Computed values

Within HSE06, Sn3Ge3S3TeSe2 (space group Cm) (remark: doubtful: it includes the strain energy of another functional's geometry) is found to have an energy of mixing from SnGeSTe and SnGeSSe in the R3m structure of 0.696 meV/atom.